Simulation summary

amorphous In-Zn oxide (In:Zn = 1:2), Zn atom (neighbours O at 1.96, 1.97, 2.10 and 2.11 Å; H at 1.74 Å; nearest metal Zn at 2.93 Å; 1.74 Å from the defect) at interstitial H (charge 0; as H on metal; nearest metals Zn at 1.7 Å, Zn at 1.8 Å, In at 2.3 Å, In at 2.7 Å and Zn at 3.5 Å) by r²SCAN (remark: a learned potential made the glass; the isotropic part lacks core polarization; this form is never the stable one in HSE06) -> ⁶⁷Zn Fermi contact coupling constant 4.7 MHz, ⁶⁷Zn hyperfine coupling A_xx (smallest-magnitude principal value) -2.4 MHz, ⁶⁷Zn HFC tensor principal value of intermediate magnitude -4.3 MHz, ⁶⁷Zn HFC tensor principal value of greatest magnitude 20.7 MHz
amorphous In-Zn oxide (In:Zn = 1:3), Zn atom (neighbours O at 1.90, 1.95 and 2.03 Å; nearest metal Zn at 2.66 Å; 2.04 Å from the defect) at an O vacancy (charge +1; the missing O was bonded to 1 In and 3 Zn; nearest metals Zn at 2.0 Å, Zn at 2.2 Å, In at 2.4 Å, Zn at 2.8 Å and Zn at 3.4 Å) by r²SCAN (remark: not checked against measurements; a learned potential made the glass; it may ionize in a larger cell; the isotropic part lacks core polarization; this form is never the stable one in HSE06) -> ⁶⁷Zn Fermi contact coupling constant 99.0 MHz, ⁶⁷Zn hyperfine coupling A_xx (smallest-magnitude principal value) 90.0 MHz, ⁶⁷Zn HFC tensor principal value of intermediate magnitude 100 MHz, ⁶⁷Zn HFC tensor principal value of greatest magnitude 107 MHz
InGaZnO₄ with an amorphous structure, Zn atom (neighbours O at 1.91, 1.93, 1.96 and 2.00 Å; nearest metal Zn at 2.96 Å; 6.22 Å from the defect) at interstitial H (charge 0; as H on metal; nearest metals Zn at 1.6 Å, In at 2.0 Å, Zn at 2.5 Å, Zn at 2.7 Å and Ga at 3.0 Å) by HSE06 on r²SCAN geometries (remark: a learned potential made the glass; the structure isn't a minimum in HSE06; the isotropic part lacks core polarization; this form is never the stable one in HSE06) -> ⁶⁷Zn Fermi contact coupling constant -0.9 MHz, ⁶⁷Zn hyperfine coupling A_xx (smallest-magnitude principal value) -0.7 MHz, ⁶⁷Zn HFC tensor principal value of intermediate magnitude -0.9 MHz, ⁶⁷Zn HFC tensor principal value of greatest magnitude -1.1 MHz
amorphous Ga-Zn mixed oxide with a molar Ga-to-Zn ratio of 1:1, Zn atom (neighbours O at 1.98, 1.99 and 2.02 Å; H at 1.93 Å; nearest metal Ga at 2.92 Å; 1.77 Å from the defect) at an O vacancy holding one H (charge 0; as H on metal; the missing O was bonded to 2 Ga and 1 Zn; nearest metals Zn at 1.8 Å, Ga at 1.9 Å, Ga at 2.1 Å, Zn at 3.4 Å and Ga at 3.5 Å) by r²SCAN (remark: not checked against measurements; a learned potential made the glass; the isotropic part lacks core polarization; this form is never the stable one in HSE06) -> ⁶⁷Zn Fermi contact coupling constant 64.7 MHz, ⁶⁷Zn hyperfine coupling A_xx (smallest-magnitude principal value) 59.7 MHz, ⁶⁷Zn HFC tensor principal value of intermediate magnitude 61.1 MHz, ⁶⁷Zn HFC tensor principal value of greatest magnitude 73.5 MHz
amorphous In-Ga-Zn oxide (In:Ga:Zn = 1:3:6), Zn atom (neighbours O at 1.93, 1.95 and 2.09 Å; nearest metal Ga at 2.68 Å; 4.52 Å from the defect) at an O vacancy holding one H (charge 0; as H on metal; the missing O was bonded to 1 Ga and 3 Zn; nearest metals Ga at 1.8 Å, Zn at 2.0 Å, Zn at 2.0 Å, Zn at 2.6 Å and In at 3.3 Å) by r²SCAN (remark: not checked against measurements; a learned potential made the glass; the isotropic part lacks core polarization; this form is never the stable one in HSE06) -> ⁶⁷Zn Fermi contact coupling constant 42.5 MHz, ⁶⁷Zn hyperfine coupling A_xx (smallest-magnitude principal value) 29.8 MHz, ⁶⁷Zn HFC tensor principal value of intermediate magnitude 40.7 MHz, ⁶⁷Zn HFC tensor principal value of greatest magnitude 56.9 MHz
amorphous Ga-Zn oxide (Ga:Zn = 2:1), Zn atom (neighbours O at 1.87, 1.97, 2.01, 2.24 and 2.34 Å; nearest metal Ga at 2.84 Å; 3.97 Å from the defect) at interstitial H (charge 0; as H on metal; nearest metals Zn at 1.8 Å, Zn at 1.9 Å, Zn at 2.8 Å, Zn at 3.1 Å and Ga at 3.3 Å) by HSE06 on r²SCAN geometries (remark: a learned potential made the glass; the isotropic part lacks core polarization; this form is never the stable one in HSE06) -> ⁶⁷Zn Fermi contact coupling constant 19.7 MHz, ⁶⁷Zn hyperfine coupling A_xx (smallest-magnitude principal value) 17.4 MHz, ⁶⁷Zn HFC tensor principal value of intermediate magnitude 18.2 MHz, ⁶⁷Zn HFC tensor principal value of greatest magnitude 23.6 MHz
amorphous Ga-Zn mixed oxide with a molar Ga-to-Zn ratio of 1:2, Zn atom (neighbours O at 1.91, 1.94, 2.03 and 2.03 Å; nearest metal Zn at 2.95 Å; 5.06 Å from the defect) at an O vacancy holding one H (charge 0; as H on metal; the missing O was bonded to 1 Ga and 2 Zn; nearest metals Zn at 1.4 Å, Zn at 2.0 Å, Ga at 2.6 Å, Ga at 3.2 Å and Zn at 3.5 Å) by LAK on r²SCAN geometries (remark: not checked against measurements; a learned potential made the glass; the isotropic part lacks core polarization; this form is never the stable one in HSE06) -> ⁶⁷Zn Fermi contact coupling constant 10.1 MHz, ⁶⁷Zn hyperfine coupling A_xx (smallest-magnitude principal value) 8.9 MHz, ⁶⁷Zn HFC tensor principal value of intermediate magnitude 9.5 MHz, ⁶⁷Zn HFC tensor principal value of greatest magnitude 11.8 MHz
amorphous In-Ga-Zn-O (In:Ga:Zn = 2:1:2), Zn atom (neighbours O at 1.93, 1.94 and 2.11 Å; nearest metal In at 3.00 Å; 1.89 Å from the defect) at an O vacancy (charge +1; the missing O was bonded to 2 In, 1 Ga and 1 Zn; nearest metals Ga at 1.8 Å, Zn at 1.9 Å, In at 2.7 Å, In at 2.7 Å and Zn at 3.3 Å) by r²SCAN (remark: not checked against measurements; a learned potential made the glass; the isotropic part lacks core polarization; this form is never the stable one in HSE06) -> ⁶⁷Zn Fermi contact coupling constant 217 MHz, ⁶⁷Zn hyperfine coupling A_xx (smallest-magnitude principal value) 208 MHz, ⁶⁷Zn HFC tensor principal value of intermediate magnitude 209 MHz, ⁶⁷Zn HFC tensor principal value of greatest magnitude 232 MHz
amorphous Ga-Zn mixed oxide with a molar Ga-to-Zn ratio of 1:5, Zn atom (neighbours O at 1.86, 1.99, 2.05 and 2.11 Å; nearest metal Zn at 2.82 Å; 3.46 Å from the defect) at an O vacancy holding two H (charge +1; as two H on metals; the missing O was bonded to 2 Ga and 1 Zn; nearest metals Ga at 1.7 Å, Zn at 1.8 Å, Ga at 2.9 Å, Zn at 3.5 Å and Zn at 3.5 Å) by HSE06 on r²SCAN geometries (remark: a learned potential made the glass; the isotropic part lacks core polarization; this form is never the stable one in HSE06) -> ⁶⁷Zn Fermi contact coupling constant -0.2 MHz, ⁶⁷Zn hyperfine coupling A_xx (smallest-magnitude principal value) -0.8 MHz, ⁶⁷Zn HFC tensor principal value of intermediate magnitude -1.0 MHz, ⁶⁷Zn HFC tensor principal value of greatest magnitude 1.4 MHz
amorphous In-Ga-Zn-O (In:Ga:Zn = 1:3:2), Zn atom (neighbours O at 1.89, 1.92 and 2.09 Å; nearest metal Ga at 2.92 Å; 2.3 Å from the defect) at an O vacancy (charge +1; the missing O was bonded to 2 In and 2 Zn; nearest metals In at 1.9 Å, In at 2.3 Å, Zn at 2.3 Å, Zn at 2.4 Å and Zn at 3.4 Å) by r²SCAN (remark: not checked against measurements; a learned potential made the glass; the isotropic part lacks core polarization; this form is never the stable one in HSE06) -> ⁶⁷Zn Fermi contact coupling constant 74.6 MHz, ⁶⁷Zn hyperfine coupling A_xx (smallest-magnitude principal value) 70.4 MHz, ⁶⁷Zn HFC tensor principal value of intermediate magnitude 72.5 MHz, ⁶⁷Zn HFC tensor principal value of greatest magnitude 80.9 MHz
amorphous In-Ga-Zn-O (In:Ga:Zn = 1:1:2), Zn atom (neighbours O at 1.95, 1.99, 2.06 and 2.12 Å; nearest metal Zn at 2.86 Å; 2.29 Å from the defect) at interstitial H (charge 0; as H on metal; nearest metals Zn at 1.7 Å, Zn at 2.3 Å, In at 2.7 Å, Ga at 2.7 Å and Zn at 3.0 Å) by HSE06 on r²SCAN geometries (remark: a learned potential made the glass; the isotropic part lacks core polarization; this form is never the stable one in HSE06) -> ⁶⁷Zn Fermi contact coupling constant -18.0 MHz, ⁶⁷Zn hyperfine coupling A_xx (smallest-magnitude principal value) -16.8 MHz, ⁶⁷Zn HFC tensor principal value of intermediate magnitude -18.4 MHz, ⁶⁷Zn HFC tensor principal value of greatest magnitude -18.7 MHz
amorphous In-Ga-Zn oxide (In:Ga:Zn = 2:1:3), Zn atom (neighbours O at 1.91, 1.98, 2.02 and 2.09 Å; H at 1.83 Å; nearest metal Zn at 2.87 Å; 1.83 Å from the defect) at interstitial H (charge 0; as H on metal; nearest metals Zn at 1.8 Å, Zn at 1.9 Å, Zn at 2.6 Å, Ga at 2.6 Å and Zn at 3.0 Å) by r²SCAN (remark: a learned potential made the glass; the structure isn't a minimum in HSE06; the isotropic part lacks core polarization; this form is never the stable one in HSE06) -> ⁶⁷Zn Fermi contact coupling constant -23.3 MHz, ⁶⁷Zn hyperfine coupling A_xx (smallest-magnitude principal value) -9.3 MHz, ⁶⁷Zn HFC tensor principal value of intermediate magnitude -26.9 MHz, ⁶⁷Zn HFC tensor principal value of greatest magnitude -33.8 MHz
amorphous In-Ga-Zn-O (In:Ga:Zn = 1:1:4), Zn atom (neighbours O at 1.91, 1.98 and 2.06 Å; nearest metal Zn at 2.86 Å; 1.83 Å from the defect) with the most spin in its sphere at an O vacancy (charge +1; the missing O was bonded to 4 Zn; nearest metals Zn at 1.8 Å, Zn at 1.9 Å, Zn at 2.0 Å, Zn at 2.3 Å and Ga at 3.5 Å) by HSE06 on r²SCAN geometries (remark: not checked against measurements; a learned potential made the glass; the isotropic part lacks core polarization; this form is never the stable one in HSE06) -> ⁶⁷Zn Fermi contact coupling constant 231 MHz, ⁶⁷Zn hyperfine coupling A_xx (smallest-magnitude principal value) 220 MHz, ⁶⁷Zn HFC tensor principal value of intermediate magnitude 222 MHz, ⁶⁷Zn HFC tensor principal value of greatest magnitude 250 MHz
amorphous In-Ga-Zn-O (In:Ga:Zn = 3:1:2), Zn atom (neighbours O at 1.96, 1.98, 2.02, 2.07 and 2.45 Å; nearest metal Ga at 2.93 Å; 2.88 Å from the defect) at interstitial H (charge 0; as H on metal; nearest metals Zn at 1.7 Å, In at 1.9 Å, In at 2.8 Å, Zn at 2.9 Å and Zn at 3.0 Å) by HSE06 on r²SCAN geometries (remark: a learned potential made the glass; the structure isn't a minimum in HSE06; the isotropic part lacks core polarization; this form is never the stable one in HSE06) -> ⁶⁷Zn Fermi contact coupling constant -11.1 MHz, ⁶⁷Zn hyperfine coupling A_xx (smallest-magnitude principal value) -10.7 MHz, ⁶⁷Zn HFC tensor principal value of intermediate magnitude -11.1 MHz, ⁶⁷Zn HFC tensor principal value of greatest magnitude -11.6 MHz
amorphous In-Zn mixed oxide with a molar In-to-Zn ratio of 1:5, Zn atom (neighbours O at 1.90, 1.95 and 2.09 Å; nearest metal Zn at 2.66 Å; 1.29 Å from the defect) with the most spin in its sphere at an O vacancy (charge +1; the missing O was bonded to 1 In and 3 Zn; nearest metals Zn at 1.3 Å, Zn at 1.7 Å, Zn at 2.3 Å, In at 2.6 Å and Zn at 3.3 Å) by r²SCAN (remark: not checked against measurements; a learned potential made the glass; it may ionize in a larger cell; the isotropic part lacks core polarization; this form is never the stable one in HSE06) -> ⁶⁷Zn Fermi contact coupling constant 257 MHz, ⁶⁷Zn hyperfine coupling A_xx (smallest-magnitude principal value) 246 MHz, ⁶⁷Zn HFC tensor principal value of intermediate magnitude 250 MHz, ⁶⁷Zn HFC tensor principal value of greatest magnitude 275 MHz